montroydite (mercury(II) oxide) (Pnma, orthorhombic), -2.4% uniaxial deformation along [010], cell otherwise fixed | rev-vdW-DF2 (remark: doubtful) | hole effective mass (harmonic mean over directions): 1.266 m_0
Cd5ZnSTe5 (P3m1, trigonal) | r2SCAN+SOC | hole effective mass (harmonic mean over directions): 0.202 m_0
C20H10N2 (P-1, triclinic), P = 1.5 GPa | PBEsol+D3 | hole effective mass (harmonic mean over directions): 2.215 m_0
Cs2InCl5 (P4/mmm, tetragonal) | r2SCAN+D3(BJ) (remark: doubtful) | hole effective mass (harmonic mean over directions): 1.944 m_0
RbKBa2Sb2 (P-6m2) | GGA-PBEsol (remark: doubtful: the gap is so narrow that the bands may be inverted) | hole effective mass (harmonic mean over directions): 0.154 m_0
alpha-V2O5 (Pmmn) | vdW-DF-C09 | hole effective mass (harmonic mean over directions): 1.975 m_0
Sn3SiO8 (C222) | r2SCAN meta-GGA (remark: doubtful) | hole effective mass (harmonic mean over directions): 2.930 m_0
SnSi5C6 (R3), -2% uniaxial strain along [0001] | r2SCAN meta-GGA | hole effective mass (harmonic mean over directions): 0.754 m_0 | E_strained − E_unstrained: 7.212 meV per atom | σ_uniaxial (tensile > 0): -10.33 GPa
Mg2Pb3S3Se2 (R-3m, rhombohedral) | AM05 | hole effective mass (harmonic mean over directions): 0.239 m_0
tetragonal CHN, P = 1 GPa | MGGAC (remark: doubtful) | hole effective mass (harmonic mean over directions): 2.617 m_0
alpha-tetrathiafulvalene (C6H4S4) (P21/c) | r2SCAN+rVV10 | hole effective mass (harmonic mean over directions): 2.043 m_0
titanite-type CaGe2O5 (C2/c, monoclinic), P = 16 GPa | DFT-LDA | hole effective mass (harmonic mean over directions): 2.691 m_0
BiFeO3 (P4mm), +3% uniaxial strain along [100], other dimensions held | r2SCAN+rVV10 (remark: doubtful) | hole effective mass (harmonic mean over directions): 2.964 m_0
CBr3F (Pnma), at 1.5 GPa | HSE06+D3(BJ) (remark: doubtful) | hole effective mass (harmonic mean over directions): 2.657 m_0
C23H11F5Se2S2 (P-1, triclinic) | PBEsol+D3 | hole effective mass (harmonic mean over directions): 5.001 m_0
CuCN (P6mm), -1.2% biaxial strain in the (11-20) plane | GGA-PBEsol | hole effective mass (harmonic mean over directions): 1.992 m_0 | E_strained − E_unstrained: 5.766 meV per atom | mean in-plane stress (negative in compression): -4.681 GPa
BeZn3S4 (P-43m, cubic) | AK13 | hole effective mass (harmonic mean over directions): 0.603 m_0
NaCu7O4 (C2/m, monoclinic) | AM05 | hole effective mass (harmonic mean over directions): 1.043 m_0
KBaAs (F-43m, cubic) | HSE06 hybrid DFT (remark: doubtful) | hole effective mass (harmonic mean over directions): 1.185 m_0
Ca4Ti3O10 (I4/mmm, tetragonal) | SCAN | hole effective mass (harmonic mean over directions): 1.299 m_0
Pb2MoWO8 (I-4, tetragonal), lattice fixed to that of Ba2MoWO8 | r2SCAN meta-GGA | hole effective mass (harmonic mean over directions): 1.828 m_0
Li7TaO6 (R3, rhombohedral), under biaxial strain of +1% in the (10-10) plane, other dimensions fixed | DFT-LDA (remark: doubtful: the differences between the cells may be largely numerical noise or rounding) | hole effective mass (harmonic mean over directions): 1.208 m_0
Al2Ga3N3As2 (C2, monoclinic), under biaxial strain of +3% in the (001) plane, other dimensions fixed | HSE06 hybrid DFT (remark: doubtful) | hole effective mass (harmonic mean over directions): 0.375 m_0
vacancy-ordered double perovskite Rb2SeBr6 (Fm-3m), at 4 GPa | r2SCAN meta-GGA (remark: doubtful) | hole effective mass (harmonic mean over directions): 0.861 m_0
brannerite-type ZnV2O6 (C2/m), +1% uniaxial strain along [001] | vdW-DF-cx | hole effective mass (harmonic mean over directions): 1.263 m_0
C4H8N10O8 (P-1, triclinic), P = 1.5 GPa | DFT-LDA | hole effective mass (harmonic mean over directions): 2.944 m_0
NaAlSiTe4 (I-4, tetragonal) | rSCAN | hole effective mass (harmonic mean over directions): 0.658 m_0
monosilane (SiH4) (C2/c, monoclinic), P = 2 GPa | rev-vdW-DF2 | hole effective mass (harmonic mean over directions): 1.031 m_0
Al4SiO8 (C2/m, monoclinic), under biaxial strain of -3.6% in the (001) plane, other dimensions fixed | GGA-PBEsol | hole effective mass (harmonic mean over directions): 3.505 m_0 | E_strained − E_unstrained: 37.45 meV per atom | mean in-plane stress (negative in compression): -17.18 GPa
C15H30InN3O3S3 (P-1, triclinic) | r2SCAN+D3(BJ) (remark: doubtful) | hole effective mass (harmonic mean over directions): 4.630 m_0
HgZn4S2Te3 (Cm, monoclinic), under biaxial strain of -2.25% in the (001) plane, other dimensions fixed | r2SCAN meta-GGA | hole effective mass (harmonic mean over directions): 0.231 m_0 | E_strained − E_unstrained: 11.45 meV per atom | mean in-plane stress (negative in compression): -3.210 GPa
sodium hexafluoroplatinate (Na2PtF6) (P-3m1, trigonal) | SCAN | hole effective mass (harmonic mean over directions): 3.214 m_0